Computed values

a Si dangling bond (backed by three N) with P in place of the Si near the interface of Si3N4 on the polar faces of GaN, 5.1 Å into the amorphous Si3N4 from interface 2, the N face, (000-1), of GaN against Si3N4; TASK (remark: one site in one model; a metastable level in HSE06; the glass itself may hold the carrier; the same calculation in HSE06 missed its lab check); transition level above valence band of GaN (+1/0): 0.61 eV
complex of one nitrogen vacancy and 2 hydrogen atoms near the interface of Al₂O₃ on GaN(0001), 1.5 Å deep in GaN, interface 1, Ga-face (0001) GaN/Al₂O₃; r2SCAN (remark: one site in one model; the passivant doesn't stay bonded at the defect; the defect moves or rebonds away from this site; includes a wider rearrangement of the stack; its depth differs with its charge; the same calculation in HSE06 missed its lab check); transition level above valence band of GaN (+5/+3): 0.76 eV; transition level above valence band of GaN (+3/+1): 1.24 eV
near-interface H_i at the GaN(0001)/Al₂SiO₅ interface, z = 1.8 Å into the a-Al₂SiO₅ from interface 1, GaN Ga face (0001) against amorphous Al₂SiO₅, coordination 1 O (q = +1) and 1 Si (q = -1); HISS (remark: one site in one model; one charge is only metastable; the H stays a proton, with its electrons on the stack's own atoms; its depth differs with its charge; the same calculation in HSE06 missed its lab check); transition level above valence band of GaN (+1/0): 5.10 eV
near-interface H_i at the GaN(0001)/HfO₂ interface, z = 1.0 Å into the a-HfO₂ from interface 1, GaN Ga face (0001) against amorphous HfO₂, coordination 1 O (q = +1) and 2 Hf (q = -1); TASK (remark: one site in one model; not converged with the cell's size; the same calculation in HSE06 missed its lab check); transition level above valence band of GaN (+1/-1): 2.22 eV